Compound; Space group; Method; Mean atomic volume [Å³/atom]
Cs₃Sc₈Zr₄O₈N₈; #166; r2SCAN+rVV10; 14.2